{"compound": "tetragonal CsK3H4", "space_group": "I4/mmm, #139", "method": "DFT-LDA", "stiffness matrix element C13 [GPa]": 8.91, "stiffness matrix element C33 [GPa]": 41.64, "stiffness matrix element C44 [GPa]": 7.28, "VRH Poisson's ratio": 0.279, "longitudinal sound velocity vl (polycrystalline) [km s⁻¹]": 3.591, "S-wave velocity of the polycrystalline material [km s⁻¹]": 1.988}